Task: estimate the optB88-vdW//rev-vdW-DF2 result for Al(CH$_3$)Cl* dissociation to Al(CH$_3$)* + Cl* at the (111) surface of rhodium (remark: the same calculation in rev-vdW-DF2 missed its lab check; the saddle is mainly another motion than the bond's breaking).
Answer: E$_{TS}$ − E$_{IS}$, with the adsorbed reactant as initial state 0.15 eV

Q: What does r2SCAN+rVV10//rev-vdW-DF2 give for the reaction CH3CHC* → CH2CHC* + H* on Mo(321) (remark: the same calculation in rev-vdW-DF2 missed its lab check)?
A: The E$_{TS}$ − E$_{IS}$, with the adsorbed reactant as initial state is 0.18 eV.

Task: estimate the RPBE//rev-vdW-DF2 result for surface decomposition of Hf(CH$_2$)* to Hf* + CH$_2$* on the mixed Hf/N termination of HfN(100) (remark: the program warned about an electronic state).
Answer: E$_{TS}$ − E$_{IS}$, with the adsorbed reactant as initial state 1.93 eV

Task: estimate the optB88-vdW//rev-vdW-DF2 result for the reaction C2H5* → CH3CH* + H* on Si-terminated ZrSi2(021) (axes c < a < b) (remark: the same calculation in rev-vdW-DF2 missed its lab check).
Answer: E$_{TS}$ − E$_{IS}$, with the adsorbed reactant as initial state 1.07 eV